Calculated properties

Cl/Si(100) at a coverage of 10.2 atoms/nm² (starting from the clean p(2×2) buckled-dimer surface), one impact of a neutral 15 eV Ar atom, normal incidence, aimed 0.1 Å from the highest atom (Cl), path passing 0.10 Å from Cl 1.0 Å above the top and 1.68 Å from Si at the top, slab at 0 K, depth below the host's highest atom (negative above) / r2SCAN molecular dynamics (remark: one trajectory, not a mean) / slab KE at t = 1.3 fs 0.00 eV / slab KE at t = 8.9 fs 0.00 eV / slab KE at t = 16.7 fs 0.03 eV / slab KE at t = 25.3 fs 1.40 eV / slab KE at t = 27.5 fs 2.70 eV / slab KE at t = 66.9 fs 8.03 eV